Computed values

YBO2Se (Cmc21, orthorhombic), substitutional F impurity at the O site (F_O), site 4a at 0 0.12 0.52; r2SCAN with HSE06 band edges; donor level (+/0) above E_v 2.58 eV; donor level (+/0) below E_c 0.70 eV; acceptor level (0/-) above E_v 2.90 eV; acceptor level (0/-) below E_c 0.38 eV
m-hafnium(IV) oxide, O vacancy (V_O), site 4e at 0.43 0.17 0.66; DD-RSH-CAM (remark: further charges may be stable); double acceptor level (-/2-) above E_v 6.35 eV; double acceptor level (-/2-) below E_c 0.52 eV